crystal; space group; functional; remark; result
TiMo2Si2C5; P3m1; MACE-MPA-0 (machine-learned potential); -; formation energy per atom 0.07 eV atom⁻¹
AlCuRh2; P4mm, no. 99; LDA (VWN); -; "N(E) within ~0.2 eV of EF 0.902 states/eV per atom; avg. Fermi velocity vF 2.957 10⁵ m/s"
IrTi4; I4/m, no. 87; MACE-MPA-0 (machine-learned potential); -; "Hill shear modulus 52.70 GPa; Young's modulus (Voigt–Reuss–Hill average) 142.5 GPa; single-crystal elastic constant C11 222.7 GPa; single-crystal elastic constant C12 126.0 GPa; single-crystal elastic constant C13 128.9 GPa; single-crystal elastic constant C33 233.9 GPa"
Cl6NaRe; R-3, no. 148; r2SCAN meta-GGA; doubtful: two programs disagree under PBEsol; volume per atom 27.4 Å³ per atom